DFT results

[mBEEF] SnPtS2Te2 in #156, +2% biaxial strain in the (0001) plane, other dimensions held: computed E_gap = 0.00 eV
[DFT-LDA] Ga2NP in #156, +2.4% biaxial strain in the (10-10) plane, other dimensions held (remark: doubtful: the average over energy may be far from the value at the Fermi level itself, and can even change the other way): DOS near E_F (about ±0.2 eV) = 0.091 states/eV per atom